Simulation summary

According to GGA-PBEsol, the band of the W-F stretch of F bonded to W (one mode per cell) at the reacting site before the step WF4* → WF3* + F* (earlier: WF6 dissociates at its bond to F, then the fragment gives F to the face) on clean (110) surface of molybdenum (lateral cell size 1.1 nm²) (remark: not checked against measurements) has an infrared intensity (per cell, field normal to the surface) of 37 km/mol.

According to rev-vdW-DF2, the band of the bend of OH bonded to Hf and In (the lower in wavenumber of 2 such; one mode per cell) at the reacting site after the step O-H* + InMe3 → O-InMe2* + CH4 on hydroxylated monoclinic HfO2(-111), with 2.3 terminal OH and 2.3 bridging OH per nm² (1.3 nm² cell) (remark: not checked against measurements; the product may have lower forms) has an infrared intensity (per cell, field normal to the surface) of 0.1 km/mol.